DFT results

transition-state theory on optB88-vdW//r²SCAN+rVV10 run on Mo native oxide, modeled as a-MoO3 with 4.1 OH/nm², reaction O-H* + Ru(dmpd)2 → O-Ru(dmpd)* + Hdmpd (Ru(dmpd)2 = bis(2,4-dimethylpentadienyl)ruthenium), 1.46 nm² cell, gas at 10 Pa (remark: r2SCAN+rVV10 missed its lab check on sticking probabilities; a structure isn't fully relaxed; an upper limit; from a constrained structure, not a true saddle; includes a surface proton's move; its electronic state is in doubt; one patch of a glass that a learned potential made; with estimated vibrations) finished: log10 of the net rate per site in s⁻¹, ignoring competing reactions (150 °C) = -5.6, log10 of the net rate per site in s⁻¹, ignoring competing reactions (250 °C) = -2.8, log10 of the net rate per site in s⁻¹, ignoring competing reactions (350 °C) = -3.0, log10 of the net rate per site in s⁻¹, ignoring competing reactions (450 °C) = -3.3